2H-WSe₂:Fe (P63/mmc, [Fe] = 6.7×10²⁰ cm⁻³, 4.17% of W sites), bulk layered crystal, periodic array of neutral dopants, at the undoped r2SCAN+rVV10 lattice, site symmetry -6m2
functional: r²SCAN+rVV10
remark: not checked against measurements; another form is close in energy, and other methods may prefer it
in-plane lattice strain (⊥ c) on relaxing the cell: 0.161 %
linear lattice strain per unit dopant concentration: 0.61 Å^3
theoretical strain-induced band-gap shift (dopant lattice strain only): -0.011 eV

γ-polytype InSe (R3m) where N occupies 3.12% of the Se sites, dopant density 5.3 × 10²⁰ cm⁻³, bulk layered crystal, periodic array of neutral dopants, site beside 3 In (in its layer's upper half, along z), at the undoped r2SCAN+rVV10 lattice, site symmetry 3m
functional: r²SCAN+rVV10
remark: not checked against measurements; another form is close in energy, and other methods may prefer it
in-plane lattice strain (⊥ c) on relaxing the cell: -0.352 %
linear lattice strain per unit dopant concentration: -7.06 Å^3
theoretical strain-induced band-gap shift (dopant lattice strain only): 0.031 eV